Computed values

| Formula | Space group | System | Method | Remark | Isotropic hf interaction constant a of ⁶⁹Ga [MHz] | ⁶⁹Ga anisotropic hyperfine parameter b (A∥ = a + 2b) [MHz] |
|---|---|---|---|---|---|---|
| hexagonal GaN | - | N-on-Ga antisite, charge +3, spin 1/2, about Cs symmetry, nucleus: Ga with 4 N at 1.93 to 1.97 Å, 4.96 Å from the atom with the most spin | PBEsol on HSE06 geometries | rough, as it's sensitive to the k-mesh; the isotropic part lacks core polarization | -6.13 | 0.61 |
| zinc-blende GaAs | F-43m | As self-interstitial, charge 0, spin 1/2, about Cs symmetry, nucleus: Ga with 5 As at 2.44 to 2.72 Å, 2.72 Å from the atom with the most spin, mean of 2 alike | HSE06 | the isotropic part lacks core polarization | -85.9 | -3.55 |